First-principles data

Al3Au9Sr (space group C2/m) was studied in r2SCAN, where its nearest neighbours (Au–Al) equals 2.56 Å and its nearest neighbours (Sr–Au) equals 3.20 Å.
Within r²SCAN+rVV10, DyPm2Cs3Se6 (space group C2/m) is found to have a nearest neighbours (Dy–Se) of 2.89 Å, a nearest neighbours (Pm–Se) of 2.95 Å and a nearest neighbours (Cs–Se) of 3.56 Å.
CoYSr2O6 (space group I4/mmm) was studied in r²SCAN+U, where its nearest neighbours (Co–O) equals 1.78 Å, its nearest neighbours (Y–O) equals 2.16 Å and its nearest neighbours (Sr–O) equals 2.83 Å.
SrGeSe3 (space group C2/m) was studied in r²SCAN+rVV10, where its nearest neighbours (Ge–Se) equals 2.31 Å and its nearest neighbours (Sr–Se) equals 3.17 Å.
CaBa3H7 (space group Cmcm) was studied in r2SCAN, where its nearest neighbours (Ca–H) equals 2.31 Å and its nearest neighbours (Ba–H) equals 2.60 Å.
CoTl5Cl8 (space group I-4m2) was studied in r²SCAN+U+rVV10, where its nearest neighbours (Co–Cl) equals 2.18 Å and its nearest neighbours (Tl–Cl) equals 2.96 Å.
VInCu2Se4 (space group Ama2) was studied in r2SCAN, where its nearest neighbours (V–Se) equals 2.28 Å, its nearest neighbours (Cu–Se) equals 2.39 Å and its nearest neighbours (In–Se) equals 3.05 Å.
Within r²SCAN+rVV10, K2TlPaSe4 (space group P2/m) is found to have a nearest neighbours (Pa–Se) of 2.69 Å, a nearest neighbours (K–Se) of 3.18 Å and a nearest neighbours (Tl–Se) of 3.18 Å.
Np3TlCs4O12 (space group I4/mmm) was studied in r²SCAN+U, where its nearest neighbours (Np–O) equals 1.83 Å, its nearest neighbours (Tl–O) equals 2.63 Å and its nearest neighbours (Cs–O) equals 3.17 Å.
Within r2SCAN, HfMg2BiO6 (space group R3) is found to have a nearest neighbours (Hf–O) of 2.04 Å, a nearest neighbours (Mg–O) of 2.04 Å and a nearest neighbours (Bi–O) of 2.20 Å.
Within r²SCAN+rVV10, Ho5FrS8 (space group C2/m) is found to have a nearest neighbours (Ho–S) of 2.63 Å and a nearest neighbours (Fr–S) of 3.67 Å.
Ca3SbAs (space group Cmce) was studied in r²SCAN+rVV10, where its nearest neighbours (Ca–As) equals 2.91 Å and its nearest neighbours (Ca–Sb) equals 3.23 Å.